Task: estimate the MACE-MPA-0 (machine-learned potential) result for InAu in Pnma, orthorhombic.
Answer: lowest zone-center optical phonon frequency (negative if imaginary) 31.77 1/cm